According to revPBE, Fe(110) (space group Fm-3m, cubic) (3.6 Å film) (remark: doubtful) has a mean density of states in a window of roughly ±0.2 eV centred on E_F of 2.264 states/eV per atom.
At the r²SCAN level, the (0001) surface of Ag2In3 (space group P-3m1) (5.8 Å film) (remark: doubtful) shows a mean density of states in a window of roughly ±0.2 eV centred on E_F of 0.238 states/eV per atom.
According to GGA-PBEsol, ZrTiSi4(110) (space group F222, orthorhombic) (8.5 Å film) has a mean density of states in a window of roughly ±0.2 eV centred on E_F of 0.627 states/eV per atom.
According to GGA-PBE, the (100) surface of RuIr6 (space group C2/m) (4.2 Å film) has a mean density of states in a window of roughly ±0.2 eV centred on E_F of 1.665 states/eV per atom.
At the GGA-PBEsol level, WMoB2(100) (space group I-4m2, tetragonal) (7.8 Å film) shows a mean density of states in a window of roughly ±0.2 eV centred on E_F of 0.648 states/eV per atom.
At the vdW-DF-cx level, MnP-type NiSi (space group Pnma, orthorhombic) shows a mean density of states in a window of roughly ±0.2 eV centred on E_F of 0.256 states/eV per atom.
At the optB88-vdW level, a (11-20) film of WP (about 10 Å thick) shows a mean density of states in a window of roughly ±0.2 eV centred on E_F of 0.738 states/eV per atom.
At the GGA-PBEsol level, the (11-20) surface of MnFeNi (space group P3m1) (6.1 Å film) (remark: doubtful) shows a mean density of states in a window of roughly ±0.2 eV centred on E_F of 1.637 states/eV per atom.
As measured, MnAu2 (I4/mmm) has an ordered moment of 3.04 μB (tetragonal, for Mn, 290 K). At the GGA-PBEsol level, MnAu2 (space group I4/mmm) shows a mean density of states in a window of roughly ±0.2 eV centred on E_F of 0.312 states/eV per atom, a Fermi velocity averaged over the Fermi surface of 8.156 10⁵ m/s, a spin polarization around the Fermi energy of 0.45 % and a largest single-site spin moment (m_max) of 3.713 Bohr magnetons.
According to GGA-PBEsol, NiSi2(111) (space group Fm-3m, cubic) (12.4 Å film) has a mean density of states in a window of roughly ±0.2 eV centred on E_F of 0.305 states/eV per atom.
According to GGA-PBE, PtNiSi(100) (space group I-4m2, tetragonal) (7.8 Å film) has a mean density of states in a window of roughly ±0.2 eV centred on E_F of 0.519 states/eV per atom.
According to GGA-PBE, HfZrC2(100) (space group P4/nmm, tetragonal) (8.2 Å film) has a mean density of states in a window of roughly ±0.2 eV centred on E_F of 0.421 states/eV per atom.
According to RPBE, Ti4CN (space group I-4m2, tetragonal) has a mean density of states in a window of roughly ±0.2 eV centred on E_F of 0.517 states/eV per atom.
According to GGA-PBEsol, RhCo(11-20) (space group P-6m2, hexagonal) (9.3 Å film) has a mean density of states in a window of roughly ±0.2 eV centred on E_F of 1.320 states/eV per atom, a spin polarization around the Fermi energy of -39.29 % and a largest single-site spin moment (m_max) of 2.092 Bohr magnetons.
At the GGA-PBE level, W3Mo (space group Immm, orthorhombic) shows a mean density of states in a window of roughly ±0.2 eV centred on E_F of 0.497 states/eV per atom and a Fermi velocity averaged over the Fermi surface of 7.257 10⁵ m/s.
According to r2SCAN+rVV10, Fe4Co(001) (space group I4/mmm, tetragonal) (21.1 Å film) has a mean density of states in a window of roughly ±0.2 eV centred on E_F of 0.584 states/eV per atom, a spin polarization around the Fermi energy of -56.22 % and a largest single-site spin moment (m_max) of 3.103 Bohr magnetons.
At the GGA-PBE level, a sheet of MoReS4 (space group C2/m) (1 layer) shows a mean density of states in a window of roughly ±0.2 eV centred on E_F of 0.511 states/eV per atom.
At the rev-vdW-DF2 level, a sheet of TiOCl (space group Pmmn) (2 layers) shows a mean density of states in a window of roughly ±0.2 eV centred on E_F of 0.505 states/eV per atom.
According to GGA-PBEsol, the (11-20) surface of TiWCN (space group P3m1) (8.6 Å film) has a mean density of states in a window of roughly ±0.2 eV centred on E_F of 0.669 states/eV per atom.
At the GGA-PBEsol level, Al2Ni(11-20) (space group P-3m1, trigonal) (8.3 Å film) (remark: doubtful: the k-mesh, or the interpolation on it, may be too coarse) shows a mean density of states in a window of roughly ±0.2 eV centred on E_F of 0.513 states/eV per atom.
At the GGA-PBEsol level, RuPt (space group P-6m2, hexagonal) shows a mean density of states in a window of roughly ±0.2 eV centred on E_F of 1.355 states/eV per atom and a Fermi velocity averaged over the Fermi surface of 3.654 10⁵ m/s.
According to LDA, a (110) film of WO2 (about 10 Å thick, with S for the outermost O) has a mean density of states in a window of roughly ±0.2 eV centred on E_F of 0.428 states/eV per atom.
At the GGA-PBE level, Ca2PdCd (space group Amm2, orthorhombic) shows a mean density of states in a window of roughly ±0.2 eV centred on E_F of 0.588 states/eV per atom and a Fermi velocity averaged over the Fermi surface of 4.861 10⁵ m/s.
At the GGA-PBEsol level, CrB-type YGe(010) (space group Cmcm, orthorhombic) (10.8 Å film) shows a mean density of states in a window of roughly ±0.2 eV centred on E_F of 0.530 states/eV per atom.